With r²SCAN with the RPA's correction, we obtain for a neutral O vacancy in NiIrO4 (space group Cmmm) an oxygen vacancy energy E_vac with the random-phase approximation (RPA) correction of 2.44 eV.

With r²SCAN with the RPA's correction, we obtain for a neutral oxygen-site vacancy (V_O) in fergusonite lanthanum niobate an oxygen vacancy energy E_vac with the random-phase approximation (RPA) correction of 6.12 eV.

With r²SCAN with the RPA's correction, we obtain for a neutral oxygen-site vacancy (V_O) in SiTeO5 (space group C2/c) an oxygen vacancy energy E_vac with the random-phase approximation (RPA) correction of 3.04 eV.

Calculations on a neutral O vacancy in CsInO2 (space group R-3m) with r²SCAN with the RPA's correction yield an oxygen vacancy energy E_vac with the random-phase approximation (RPA) correction of 4.89 eV.

Calculations on a neutral oxygen-site vacancy (V_O) in double perovskite Sr2DySbO6 with r²SCAN with the RPA's correction yield an oxygen vacancy energy E_vac with the random-phase approximation (RPA) correction of 4.92 eV.

Calculations on a neutral oxygen-site vacancy (V_O) in m-zirconia with r²SCAN with the RPA's correction yield an oxygen vacancy energy E_vac with the random-phase approximation (RPA) correction of 6.59 eV.

With r²SCAN with the RPA's correction, we obtain for a neutral oxygen-site vacancy (V_O) in TaSbO5 (space group Cc) an oxygen vacancy energy E_vac with the random-phase approximation (RPA) correction of 2.88 eV.

With r²SCAN with the RPA's correction, we obtain for a neutral O vacancy in cubic BaZrO3 (space group Pm-3m) an oxygen vacancy energy E_vac with the random-phase approximation (RPA) correction of 7.16 eV.

Calculations on a neutral oxygen-site vacancy (V_O) in ditellurium pentoxide (space group P21) with r²SCAN with the RPA's correction yield an oxygen vacancy energy E_vac with the random-phase approximation (RPA) correction of 1.04 eV.

With r²SCAN with the RPA's correction, we obtain for a neutral oxygen-site vacancy (V_O) in GaAlO3 (space group R32) an oxygen vacancy energy E_vac with the random-phase approximation (RPA) correction of 5.57 eV.

With r²SCAN with the RPA's correction, we obtain for a neutral oxygen-site vacancy (V_O) in MgHf(BO3)2 (space group R-3) an oxygen vacancy energy E_vac with the random-phase approximation (RPA) correction of 6.97 eV.

With r²SCAN with the RPA's correction, we obtain for a neutral oxygen-site vacancy (V_O) in BaMgO2 (space group P3121) an oxygen vacancy energy E_vac with the random-phase approximation (RPA) correction of 6.38 eV.